Compound; Symmetry; Theory; Result; experimental value
Bi3SbTe6; P2_1/m; HSE06; calculated direct gap Eg^dir 1.01 eV; -
As2Se3; Pnma; HSE06+D3; "calculated direct gap Eg^dir 1.27 eV; calculated Eg^SOC 1.15 eV; calculated density 5.62 g/cm3; decomposition energy (negative if stable) 23 meV/atom"; "As2Se3 (amorphous, glass): density 4.64 g/cm³; As2Se3 (phase not stated): smallest direct gap 2.2 eV (single crystal, optical absorption and photoconduction); As2Se3 (amorphous): optical gap 1.77 eV"